DFT results

W$_{4}$Sc$_{2}$Si$_{5}$ (Ibam, orthorhombic) was studied in r2SCAN meta-GGA, where its Sc 3d electron count per atom (filled states) equals 2.0, its occupied Sc 3d band center relative to the Fermi level equals -2.53 eV, its W 5d electron count per atom (filled states) equals 5.3, its occupied W 5d band center relative to the Fermi level equals -3.07 eV, its Si 3p electron count per atom (filled states) equals 2.9 and its occupied Si 3p band center relative to the Fermi level equals -4.24 eV. Ca2Pd4GeP3 (P-4m2) was studied in r2SCAN meta-GGA, where its P 3p electron count per atom (filled states) equals 3.9 and its occupied P 3p band center relative to the Fermi level equals -3.93 eV. AlMg$_{2}$La$_{8}$ (C2/m, monoclinic) was studied in r2SCAN meta-GGA, where its La 5d electron count per atom (filled states) equals 2.4, its occupied La 5d band center relative to the Fermi level equals -0.98 eV, its La 4f electron count per atom (filled states) equals 0.1, its occupied La 4f band center relative to the Fermi level equals -0.63 eV, its Al 3p electron count per atom (filled states) equals 2.1 and its occupied Al 3p band center relative to the Fermi level equals -1.29 eV. Within r2SCAN meta-GGA, Cu$_{2}$Pd$_{5}$Te (I4/mmm, tetragonal) is found to have a Pd 4d electron count per atom (filled states) of 9.4, an occupied Pd 4d band center relative to the Fermi level of -2.72 eV, a Cu 3d electron count per atom (filled states) of 9.8, an occupied Cu 3d band center relative to the Fermi level of -2.09 eV, a Te 5s electron count per atom (filled states) of 1.7 and an occupied Te 5s band center relative to the Fermi level of -12.89 eV.